Simulation summary

Task: estimate the r2SCAN result for monoclinic HfTi5C3 (space group C2/m, #12).
Answer: elastic constant (C46) 6.8 GPa

Task: estimate the r2SCAN result for monoclinic CrFe5 (space group C2/m, #12).
Answer: elastic constant (C44) 108 GPa, elastic constant (C55) 91.5 GPa, elastic constant (C66) 108 GPa, elastic constant (C15) -25.9 GPa, elastic constant (C25) 0.8 GPa and elastic constant (C35) 26.6 GPa

Task: estimate the r2SCAN result for Ag9AlS6 (space group P1).
Answer: elastic constant (C45) -2.9 GPa, elastic constant (C46) 1.4 GPa and elastic constant (C56) -1.5 GPa

Q: What does r²SCAN+rVV10 give for Sn2SeS3 (space group Cm)?
A: The elastic constant (C44) is 39.3 GPa, the elastic constant (C55) is 26.0 GPa, the elastic constant (C66) is 16.5 GPa, the elastic constant (C15) is -10.0 GPa, the elastic constant (C25) is -9.0 GPa and the elastic constant (C35) is -32.0 GPa.

Task: estimate the r2SCAN result for Ca(HSeO3)2·H2O (space group P-1).
Answer: elastic constant (C45) -1.0 GPa, elastic constant (C46) 1.3 GPa and elastic constant (C56) -0.4 GPa

Q: What does r2SCAN give for orthorhombic NbVW (space group Imma, #74)?
A: The elastic constant (C44) is 89.3 GPa, the elastic constant (C55) is 96.5 GPa and the elastic constant (C66) is 82.9 GPa.

Q: What does r2SCAN give for Y3Sc2Zn3 (space group Immm)?
A: The elastic constant (C11) is 92.4 GPa, the elastic constant (C12) is 45.1 GPa, the elastic constant (C13) is 45.7 GPa, the elastic constant (C22) is 116 GPa, the elastic constant (C23) is 22.6 GPa and the elastic constant (C33) is 118 GPa.

Q: What does r2SCAN give for monoclinic Ti2Pd2Zn3 (space group C2/m, #12)?
A: The elastic constant (C11) is 221 GPa, the elastic constant (C12) is 108 GPa, the elastic constant (C13) is 57.9 GPa, the elastic constant (C22) is 260 GPa, the elastic constant (C23) is 70.8 GPa and the elastic constant (C33) is 205 GPa.

Q: What does r2SCAN give for triclinic CuSeO4 (copper selenate) (space group P-1, #2)?
A: The elastic constant (C24) is -38.3 GPa, the elastic constant (C25) is -10.3 GPa, the elastic constant (C26) is 26.5 GPa, the elastic constant (C34) is -9.4 GPa, the elastic constant (C35) is -2.2 GPa and the elastic constant (C36) is 11.5 GPa.

Task: estimate the r²SCAN+rVV10 result for triclinic C9H7Mo2N7O6 (space group P-1, #2).
Answer: elastic constant (C11) 27.7 GPa, elastic constant (C12) 12.6 GPa, elastic constant (C13) 23.9 GPa, elastic constant (C22) 77.2 GPa, elastic constant (C23) 4.4 GPa and elastic constant (C33) 57.8 GPa

Task: estimate the r²SCAN+rVV10 result for triclinic Rh(O2)F4 (space group P-1, #2).
Answer: elastic constant (C24) 0.4 GPa, elastic constant (C25) -1.1 GPa, elastic constant (C26) 0.5 GPa, elastic constant (C34) 0.5 GPa, elastic constant (C35) -2.2 GPa and elastic constant (C36) -1.0 GPa

Q: What does r²SCAN+rVV10 give for monoclinic BaAg2SiTe2Se2 (space group C2, #5)?
A: The elastic constant (C11) is 63.6 GPa, the elastic constant (C12) is 20.0 GPa, the elastic constant (C13) is 24.6 GPa, the elastic constant (C22) is 44.1 GPa, the elastic constant (C23) is 25.5 GPa and the elastic constant (C33) is 72.2 GPa.

Q: What does r²SCAN+U give for monoclinic Mn3FeCr8O16 (space group Cm, #8)?
A: The elastic constant (C11) is 299 GPa, the elastic constant (C12) is 141 GPa, the elastic constant (C13) is 129 GPa, the elastic constant (C22) is 296 GPa, the elastic constant (C23) is 127 GPa and the elastic constant (C33) is 311 GPa.

Q: What does r²SCAN+rVV10 give for Ca5Se4S (space group Immm)?
A: The elastic constant (C44) is 30.8 GPa, the elastic constant (C55) is 53.3 GPa and the elastic constant (C66) is 30.9 GPa.

Q: What does r2SCAN give for rhombohedral BaCa6V4O17 (space group R-3m, #166)?
A: The elastic constant (C11) is 155 GPa, the elastic constant (C12) is 80.0 GPa, the elastic constant (C13) is 57.6 GPa, the elastic constant (C33) is 124 GPa, the elastic constant (C44) is 38.9 GPa and the elastic constant (C14) is -5.5 GPa.

Task: estimate the r2SCAN result for rhombohedral HfSn(BO3)2 (space group R-3, #148).
Answer: elastic constant (C11) 253 GPa, elastic constant (C12) 86.3 GPa, elastic constant (C13) 84.7 GPa, elastic constant (C33) 115 GPa, elastic constant (C44) 34.1 GPa and elastic constant (C14) 14.1 GPa